* Mn2CoAl in F-43m: r2SCAN meta-GGA highest magnetic moment on any atom 3.37 μ_B, spontaneous magnetization 0.46 T, absolute spin polarisation at the Fermi level 71 %, energy change from FM to the most stable non-FM ordering -109 meV per magnetic atom [experimental value: saturation moment per atom = 0.5 μB (inverse Heusler)]
* triclinic Ba20CsO20 in P1: r2SCAN+rVV10 (remark: the magnetic order is undecided) highest magnetic moment on any atom 0.03 μ_B, spontaneous magnetization 0.01 T
* Fe2Pd2Pt in I4/mmm: r2SCAN meta-GGA highest magnetic moment on any atom 3.31 μ_B, spontaneous magnetization 1.22 T, absolute spin polarisation at the Fermi level 56 %, energy change from FM to the most stable non-FM ordering 18 meV per magnetic atom
* monoclinic Ca24Mg7O32Pd in C2/m: PBE0 highest magnetic moment on any atom 1.32 μ_B, spontaneous magnetization 0.03 T
* cubic Ru2Sc in Fd-3m: r2SCAN meta-GGA (remark: the magnetic order is undecided) highest magnetic moment on any atom 0.20 μ_B, spontaneous magnetization 0.07 T, absolute spin polarisation at the Fermi level 39 %, energy change from FM to the most stable non-FM ordering 2 meV per magnetic atom
* rhombohedral Hf6N9Sc8 in R-3m: r2SCAN meta-GGA (remark: the magnetic order is undecided) highest magnetic moment on any atom 0.13 μ_B, spontaneous magnetization 0.03 T, absolute spin polarisation at the Fermi level 23 %
* tetragonal CoMn4Sb2 in I4/mcm: r2SCAN meta-GGA highest magnetic moment on any atom 3.64 μ_B, spontaneous magnetization 1.51 T, absolute spin polarisation at the Fermi level 3 %, energy change from FM to the most stable non-FM ordering 46.7 meV per magnetic atom
* Gd2O(CO3)2 in P321: HSE06 hybrid DFT (remark: the magnetic order is undecided) highest magnetic moment on any atom 6.83 μ_B, spontaneous magnetization 0.00 T, energy change from FM to the most stable non-FM ordering 0.0 meV per magnetic atom
* triclinic As3Fe3O11 in P1: r2SCAN+U highest magnetic moment on any atom 3.83 μ_B, spontaneous magnetization 0.00 T, energy change from FM to the most stable non-FM ordering -30.8 meV per magnetic atom
* La23GdO32Cl8 in P4mm: r2SCAN meta-GGA (remark: the magnetic order is undecided) highest magnetic moment on any atom 6.81 μ_B, spontaneous magnetization 0.07 T, energy change from FM to the most stable non-FM ordering 0.0 meV per magnetic atom
* tetragonal Ag2BiCu4O8 in I4/mmm: r2SCAN meta-GGA highest magnetic moment on any atom 0.46 μ_B, spontaneous magnetization 0.06 T, absolute spin polarisation at the Fermi level 32 %, energy change from FM to the most stable non-FM ordering -34 meV per magnetic atom
* tetragonal CuFeS2 in P-4m2: r2SCAN meta-GGA highest magnetic moment on any atom 3.37 μ_B, spontaneous magnetization 0.00 T, energy change from FM to the most stable non-FM ordering -411 meV per magnetic atom [experimental value: CuFeS2 (chalcopyrite, I-42d): ordered moment = 3.9 μB (for Fe)]
* triclinic CFeO6SeTl in P1: r2SCAN+U+rVV10 highest magnetic moment on any atom 4.01 μ_B, spontaneous magnetization 0.00 T, energy change from FM to the most stable non-FM ordering -15 meV per magnetic atom
* monoclinic MnO3V2 in C2/m: r2SCAN meta-GGA highest magnetic moment on any atom 4.06 μ_B, spontaneous magnetization 0.00 T, energy change from FM to the most stable non-FM ordering -293 meV per magnetic atom
* monoclinic EuLaO6TaZn in Pc: r2SCAN meta-GGA (remark: the magnetic order is undecided) highest magnetic moment on any atom 6.64 μ_B, spontaneous magnetization 0.64 T, energy change from FM to the most stable non-FM ordering 1 meV per magnetic atom
* monoclinic AgNi2O4 in P2/m: r2SCAN meta-GGA (remark: the magnetic order is undecided) highest magnetic moment on any atom 0.94 μ_B, spontaneous magnetization 0.14 T, absolute spin polarisation at the Fermi level 98 %, energy change from FM to the most stable non-FM ordering 4 meV per magnetic atom
* Cr8MnNi3 in C2/m: r2SCAN meta-GGA highest magnetic moment on any atom 3.55 μ_B, spontaneous magnetization 0.39 T, absolute spin polarisation at the Fermi level 15 %
* Mn2Ir3Pt2 in I4/mmm: r2SCAN meta-GGA highest magnetic moment on any atom 3.75 μ_B, spontaneous magnetization 0.00 T, absolute spin polarisation at the Fermi level 0.00 %, energy change from FM to the most stable non-FM ordering -201.8 meV per magnetic atom
* orthorhombic N3Ti2V in Immm: r2SCAN meta-GGA highest magnetic moment on any atom 1.35 μ_B, spontaneous magnetization 0.00 T, absolute spin polarisation at the Fermi level 0.00 %, energy change from FM to the most stable non-FM ordering -56 meV per magnetic atom
* monoclinic GaO48W12Y11 in Cm: r2SCAN+U (remark: the magnetic order is undecided) highest magnetic moment on any atom 0.45 μ_B, spontaneous magnetization 0.00 T, energy change from FM to the most stable non-FM ordering 0.0 meV per magnetic atom
* tetragonal Al2CoFe in P4/mmm: r2SCAN meta-GGA highest magnetic moment on any atom 1.74 μ_B, spontaneous magnetization 0.21 T, absolute spin polarisation at the Fermi level 56 %
* triclinic FFeN70W4 in P1: r2SCAN+rVV10 highest magnetic moment on any atom 3.45 μ_B, spontaneous magnetization 0.00 T, energy change from FM to the most stable non-FM ordering -6 meV per magnetic atom
* Fe2GaTe in P63/mmc: DFT (PBEsol) (remark: the magnetic order is undecided) highest magnetic moment on any atom 1.94 μ_B, spontaneous magnetization 0.00 T, absolute spin polarisation at the Fermi level 0.00 %, energy change from FM to the most stable non-FM ordering -1 meV per magnetic atom
* tetragonal Au2Nb5Zn in P4/mmm: r2SCAN meta-GGA (remark: the magnetic order is undecided) highest magnetic moment on any atom 0.27 μ_B, spontaneous magnetization 0.04 T, absolute spin polarisation at the Fermi level 16 %, energy change from FM to the most stable non-FM ordering 4 meV per magnetic atom
* monoclinic Hf12Mo4N24Sc7Ti in C2: r2SCAN meta-GGA highest magnetic moment on any atom 0.39 μ_B, energy change from FM to the most stable non-FM ordering -9 meV per magnetic atom
* L12 MnNi3 in Pm-3m: r2SCAN meta-GGA highest magnetic moment on any atom 3.54 μ_B, spontaneous magnetization 1.45 T, absolute spin polarisation at the Fermi level 30 %, energy change from FM to the most stable non-FM ordering 97 meV per magnetic atom [experimental value: ordered moment = 3.15 μB (for Mn, atomically ordered alloy, approximate value), saturation magnetisation = 1.11 T (Cu3Au type, ordered, annealed near 400 C, low temperature, approximate)]
* orthorhombic In15Mo8NbO48 in Cmm2: r2SCANh (remark: the magnetic order is undecided) highest magnetic moment on any atom 0.50 μ_B, spontaneous magnetization 0.02 T
* hexagonal Ge2NV2 in P63/mmc: r2SCAN meta-GGA highest magnetic moment on any atom 0.69 μ_B, spontaneous magnetization 0.00 T, absolute spin polarisation at the Fermi level 0.00 %, energy change from FM to the most stable non-FM ordering -5 meV per magnetic atom
* orthorhombic Li2MnO12P4 in Pnma: r2SCAN+U highest magnetic moment on any atom 4.22 μ_B, spontaneous magnetization 0.00 T, energy change from FM to the most stable non-FM ordering -1 meV per magnetic atom
* trigonal Ni3Pt8Zn in P-3m1: r2SCAN meta-GGA highest magnetic moment on any atom 1.13 μ_B, spontaneous magnetization 0.00 T, absolute spin polarisation at the Fermi level 0.00 %, energy change from FM to the most stable non-FM ordering -29.1 meV per magnetic atom
* triclinic MnO6Sb2Si in P-1: r2SCAN+U highest magnetic moment on any atom 4.08 μ_B, spontaneous magnetization 0.00 T, energy change from FM to the most stable non-FM ordering -49 meV per magnetic atom
* EuSb11As12Te35I in Cm: r2SCAN+rVV10 (remark: the magnetic order is undecided) highest magnetic moment on any atom 6.78 μ_B, spontaneous magnetization 0.04 T, energy change from FM to the most stable non-FM ordering 0.0 meV per magnetic atom